Calculated properties

1. tetragonal SrCaSb (space group I4/mmm), calculated at 600 K: r2SCAN+rVV10 median free path (heat carriers) 8.7 nm, median speed (heat carriers) 2.5 km/s, median lifetime (heat carriers) 4.2 ps